DFT results

hybrid DFT (HSE06) predicts that the point defect H_i in LuNbO4 (lutetium niobate) (P2/c, #13) has a (0/+) thermodynamic transition level above the valence band edge of 3.93 eV, a donor ionization energy (0/+) of 1.04 eV, an acceptor ionization energy (-/0) of 4.07 eV and a (-/0) thermodynamic transition level below the conduction band edge of 0.90 eV.

r2SCAN with HSE06 band edges gives S on Ge's site in zinc-blende GeSi (F-43m) (remark: further charges may be stable) a (+/2+) thermodynamic transition level above the valence band edge of 0.25 eV, a (+/2+) thermodynamic transition level below the conduction band edge of 0.85 eV, a (0/+) thermodynamic transition level above the valence band edge of 0.73 eV and a donor ionization energy (0/+) of 0.37 eV.

DD-RSH-CAM gives Sr vacancy in BaSr2AlO4F (I4/mcm) a (+/2+) thermodynamic transition level above the valence band edge of 1.00 eV, a (+/2+) thermodynamic transition level below the conduction band edge of 6.86 eV, a (-/+) thermodynamic transition level above the valence band edge of 1.15 eV, a (-/+) thermodynamic transition level below the conduction band edge of 6.71 eV, a (2-/-) thermodynamic transition level above the valence band edge of 2.41 eV and a (2-/-) thermodynamic transition level below the conduction band edge of 5.45 eV.

hybrid DFT (HSE06) gives the point defect Sb_Se in In3AsSe3 (Cm, #8) (Wyckoff position 2a (0.68, 0, 0.53)) (remark: further charges may be stable) an acceptor ionization energy (-/0) of 0.38 eV and a (-/0) thermodynamic transition level below the conduction band edge of 0.52 eV.

r2SCAN+rVV10 with HSE06 band edges gives the point defect Li_Cd in AgCuCdGeSe4 (I-4, #82) an acceptor ionization energy (-/0) of 0.05 eV and a (-/0) thermodynamic transition level below the conduction band edge of 0.76 eV.

r2SCAN+rVV10 with HSE06 band edges predicts that the point defect Mn_Mg in Mg2TeSe (P3m1, #156) (Wyckoff position 1b at (1/3, 2/3, 0.46)) has a (0/+) thermodynamic transition level above the valence band edge of 0.21 eV and a donor ionization energy (0/+) of 2.45 eV.

r2SCAN with HSE06 band edges gives In vacancy in MgIn2S4 (Fd-3m) (remark: further charges may be stable) a (2+/3+) thermodynamic transition level above the valence band edge of 0.61 eV, a (2+/3+) thermodynamic transition level below the conduction band edge of 2.13 eV, a (+/2+) thermodynamic transition level above the valence band edge of 0.75 eV, a (+/2+) thermodynamic transition level below the conduction band edge of 2.00 eV, a (-/+) thermodynamic transition level above the valence band edge of 1.40 eV and a (-/+) thermodynamic transition level below the conduction band edge of 1.35 eV.

hybrid DFT (HSE06) gives the point defect Va_Cl in Sr2(CN2)Cl2 (C2/m, #12) a (0/+) thermodynamic transition level above the valence band edge of 3.80 eV, a donor ionization energy (0/+) of 1.66 eV, an acceptor ionization energy (-/0) of 4.77 eV and a (-/0) thermodynamic transition level below the conduction band edge of 0.70 eV.

r2SCAN with HSE06 band edges gives Ca vacancy in CaCuP (P63/mmc) an acceptor ionization energy (-/0) of 0.01 eV, a (-/0) thermodynamic transition level below the conduction band edge of 0.40 eV, a (2-/-) thermodynamic transition level above the valence band edge of 0.04 eV and a (2-/-) thermodynamic transition level below the conduction band edge of 0.37 eV.

DFT (r2SCAN) predicts that the point defect Va_Zr in HfZrO4 (HZO) (Pc, #7) (alloy in an ordered configuration) (remark: v_Zr can rearrange into a lower defect) has a (4-/2-) thermodynamic transition level above the valence band edge of 1.08 eV.

hybrid DFT (HSE06) predicts that the point defect H_i in BaAl4S7 (Pmn21, #31) has a (-/+) thermodynamic transition level above the valence band edge of 2.37 eV and a (-/+) thermodynamic transition level below the conduction band edge of 1.78 eV.

DD-RSH-CAM predicts that the point defect Va_O in Li2TaNbO6 (R3, #146) (9b position, fractional coordinates 0.05, 0.34, 0.78) (remark: further charges may be stable) has a (+/2+) thermodynamic transition level above the valence band edge of 5.07 eV, a (+/2+) thermodynamic transition level below the conduction band edge of 1.24 eV, a (0/+) thermodynamic transition level above the valence band edge of 5.25 eV and a donor ionization energy (0/+) of 1.06 eV.